Calculated properties

## Sb₄Al₃PAs₆ [No. 160]
r2SCAN+D3(BJ) results
E_form: -0.06 eV/atom

## RbNa₂Sc₃Se₆ [No. 8]
r²SCAN results
remark: doubtful
electron band mass: 0.87 mₑ

## Ga₃AlBAs₅ [No. 44]
PBEsol results
polycrystalline P-wave velocity: 5.360 km s⁻¹
shear sound speed (polycrystalline): 3.106 km s⁻¹
Debye characteristic temperature from elastic data: 373.3 K

## Sc2IrAg [Fm-3m], on the lattice of Sc2IrCu
SCAN+rVV10 results
density of states within about 0.2 eV of the Fermi energy: 0.471 states/eV per atom
Fermi velocity averaged over the Fermi surface: 5.536 10⁵ m/s

## Hf₂CoPtGe₂ [No. 156]
PBEsol results
average volume per atom: 16.2 Å3/atom

## LaMn₂Al₂C [No. 123]
PBEsol+SOC results
remark: doubtful: the result may owe much to the strain of another method's geometry
net magnetic moment μ: 0.32 μB/atom

## TaMo₅ [No. 65]
TPSS results
average volume per atom: 16.0 Å3/atom

## ilmenite-type MgGeO3 [R-3]
PBEsol results
E_form: -2.22 eV/atom
experiment: MgGeO3 (phase not stated): formation enthalpy = -1208.3 kJ/mol (298 K)

## CdInSbSe [R3m]
r²SCAN results
E_form: -0.47 eV/atom

## GaAlO3 [R3c]
PET-OMAD-S (machine-learned potential) results
K0: 224 GPa

## LuB₂C₂ [No. 140]
HSE06 results
calculated bandgap energy: 0.00 eV
experiment: LuB2C2 (phase not stated): band gap = 0 eV (a metal, no gap)

## CdHg2Zn2Se5 [I-4m2], +1% biaxial strain in the (001) plane
Stillinger-Weber (force field) results
energy difference ΔE with respect to the unstrained lattice: 1.366 meV atom⁻¹
mean in-plane stress (negative in compression): 0.845 GPa

## B2 RhAl [Pm-3m]
LDA results
remark: without LO-TO splitting
highest Γ-point phonon frequency: 295 1/cm

## Rb2TeO3 [P321]
HSE06+BSE results
electron–hole binding energy of the lowest direct excitonic state: 1.818 eV
photon energy of the first optically allowed exciton resonance: 3.416 eV
n(589 nm) with excitonic effects: 1.825

## Zn₂ScPd₂ [No. 12]
r2SCAN+SOC results
average volume per atom: 15.8 Å3/atom

## NbPtGa [No. 216]
SCAN results
average volume per atom: 17.8 Å3/atom

## TiTaPd2Si2 [Amm2]
rVV10 results
calculated bandgap energy: 0.00 eV

## Pd₇Ni [No. 225]
PBEsol results
net magnetic moment μ: 0.38 μB/atom

## TiAuGa [F-43m]
PBEsol results
Voigt-Reuss-Hill Poisson ratio ν_VRH: 0.335
polycrystalline P-wave velocity: 4.567 km s⁻¹
shear sound speed (polycrystalline): 2.275 km s⁻¹
Debye characteristic temperature from elastic data: 289.1 K

## CsRb₂KI₄ [No. 65]
PET-MAD-S 1.6 (machine-learned potential) results
E_form: -1.86 eV/atom

## SrAl₂P₂ [No. 194], on the lattice of SrAl2As2
r2SCAN0 results
calculated bandgap energy: 1.54 eV

## MoAlB₄ [No. 191], -0.8% uniaxial strain along [1-100]
PET-OMat-S (machine-learned potential) results
remark: without LO-TO splitting
highest Γ-point phonon frequency: 968 1/cm

## TaNbWMo [P4mm]
r2SCAN+SOC results
density of states within about 0.2 eV of the Fermi energy: 0.641 states/eV per atom
Fermi velocity averaged over the Fermi surface: 6.771 10⁵ m/s

## CuAgGaBO₄ [No. 82]
RPA@r2SCAN results
E_form: -1.52 eV/atom